DFT results

Compound & Space group & Functional & Result \\
\hline
Zr5Al3S & P63/mcm & r2SCAN meta-GGA & plasma frequency 2.36 eV; vF,rms 2.67 ×10⁵ m/s; ρλ 25.2 ×10⁻¹⁶ Ω m²; minimum plasma frequency 2.16 eV; maximum plasma frequency 2.71 eV; ρλ product along the best axis 18.5 ×10⁻¹⁶ Ω m² \\
indium aluminum iodide (InAlI4) & P21/m & r2SCAN+rVV10 & elastic constant C46 -0.5 GPa \\